Q: What does rev-vdW-DF2 give for an ultrathin sheet of GeSb₂S₂Te₂ [R3m, No. 160] (2 layers) (remark: doubtful)?
A: The electron work function is 5.11 eV.

Task: estimate the PBEsol result for the (100) surface of MoGeSi [I4mm, No. 107] (4.9 Å film).
Answer: electron work function 4.86 eV

Q: What does PBEsol give for the (0001) surface of MoSnSi [P3212] (7.0 Å film)?
A: The electron work function is 4.34 eV.

Experiment gives WSi2 (I4/mmm) a work function of 4.62 eV.
Q: What does optB88-vdW give for the (112̄0) surface of hexagonal tungsten disilicide [P6₂22, No. 180] (3.1 Å film)?
A: The electron work function is 4.74 eV.

Task: estimate the r²SCAN result for the (001) surface of tetragonal dimanganese arsenide [P4/nmm, No. 129] (12.6 Å film).
Answer: electron work function 3.75 eV

In experiments on Fe2B (I4/mcm), the work function is 3.3 eV.
Task: estimate the PBEsol result for the (101) surface of tetragonal diiron boride (8.0 Å film).
Answer: electron work function 4.42 eV

Task: estimate the r²SCAN result for the (112̄0) surface of VHfN₂ [P6̄m2, No. 187] (3.6 Å film) (remark: doubtful).
Answer: electron work function 2.57 eV

Task: estimate the r²SCAN result for the (010) surface of NbTaP₂ [Pc, No. 7] (18.7 Å film).
Answer: electron work function 3.84 eV

Q: What does PBEsol give for the (010) surface of PdHfSi [Pnma, No. 62] (7.7 Å film)?
A: The electron work function is 4.48 eV.

Task: estimate the r²SCAN result for an ultrathin sheet of MoTaSe₄.
Answer: electron work function 5.57 eV

Q: What does PBEsol give for the (112̄0) surface of Sn₂Mg₂As₃ [R3m, No. 160] (10.1 Å film)?
A: The electron work function is 4.25 eV.

Q: What does PBE give for the (010) surface of ZrTiSi2 [Pmn21] (6.8 Å film)?
A: The electron work function is 2.71 eV.